According to r2SCAN, BaMg<sub>4</sub>In<sub>8</sub> [I4/mmm] has an interband ε<sub>2</sub> at 0.5 eV of 124, an interband ε<sub>2</sub> at 0.75 eV of 79, an interband ε<sub>2</sub> at 1 eV of 50, an interband ε<sub>2</sub> at 1.25 eV of 37, an interband ε<sub>2</sub> at 1.5 eV of 29 and an interband ε<sub>2</sub> at 2 eV of 26.
At the r2SCAN level, Rh<sub>2</sub>Sb [Pnma] shows an interband ε<sub>2</sub> at 3 eV of 13 and an interband ε<sub>2</sub> at 5 eV of 8.3.